Formula	Symmetry	Case	Functional	Remark	Result
InBi3S3Se3	R3m, #160	-	PBE+D3(BJ)	-	computed smallest valence-to-conduction band gap at the same k-point 0.458 eV
TiZrHfSe6	-	sheet, biaxial in-plane strain ε = +1.5%	DFT-HSE06	-	computed smallest valence-to-conduction band gap at the same k-point 1.431 eV
InScSi2O7	C2, #5	-	DFT-HSE06	-	computed band gap 5.24 eV
aluminum tantalate (AlTaO4)	Pbcn, #60	(010) biaxial strain, ε = -0.8%	MACE-MPA-0 (machine-learned potential)	without LO-TO splitting	highest phonon wavenumber at q = 0 (without LO–TO splitting) 826 cm⁻¹
alpha-silicon nitride	-	-2% axial strain in the [1-100] direction	DFT-PBEsol	-	average Poisson strain 0.519 %
NiCoFe	P3m1, #156	+2% axial strain in the [0001] direction	PBE+D2	-	DOS near E_F (about ±0.2 eV) 1.158 states/eV per atom; mean Fermi velocity ⟨v_F⟩ 2.630 10⁵ m/s; spin polarisation near the Fermi level -66.29 %; largest on-site spin moment 2.440 μ_B
Al4GaInN6	Cm, #8	-	PET-OMAD-S+D3(BJ) (machine-learned potential)	-	V/N 11.2 Å³ per atom
antimony (Sb)	P4/mmm, #123	-	DFT-r2SCAN	doubtful: the k-mesh, or the interpolation on it, may be too coarse	DOS near E_F (about ±0.4 eV) 0.472 states/eV per atom
ordered MoTiSi1.5Ge0.5	Pm, #6	under biaxial strain of +1% in the (001) plane, other dimensions fixed	DFT-PBEsol	-	DOS near E_F (about ±0.2 eV) 0.515 states/eV per atom; strain energy 2.891 meV/atom; average in-plane stress (tensile positive) 3.122 GPa
CuLaNCl	R3m, #160	external pressure of 1.5 GPa	HSEsol	-	computed smallest valence-to-conduction band gap at the same k-point 3.398 eV
ZrSi3O8	Cm, #8	-	DFT-PBEsol	-	ΔH_f -2.66 eV/atom
PbZrBa2O6	Fm-3m, #225	(111) biaxial strain, ε = +2%	TPSS	-	V/N 15.9 Å³ per atom
ordered Ga0.5Al0.5P0.25As0.75	R3m, #160	-	DFT-HSE06	-	computed band gap 1.80 eV
Cd2HgTe3	P3m1	-	DFT-r2SCAN	-	V/N 35.4 Å³ per atom
Si4C3Ge	P-4m2	-	PET-OMat-S (machine-learned potential)	-	ΔH_f 0.06 eV/atom
AlAuSb4O12	P2/m, #10	(010) biaxial strain, ε = +0.8%	PET-MAD-S 1.6 (machine-learned potential)	-	strain energy 0.779 meV/atom; average in-plane stress (tensile positive) 1.326 GPa